| Crystal | Symmetry | System | Theory | Density of states within about 0.4 eV of the Fermi energy [states/eV per atom] | ΔE vs. the undeformed cell [meV/atom] | Stress along the uniaxial loading direction (positive for tension) [GPa] |
|---|---|---|---|---|---|---|
| Be12Pt | I4/mmm | +2.25% uniaxial strain along [001] | DFT (LDA) | 0.137 | 4.318 | 7.259 |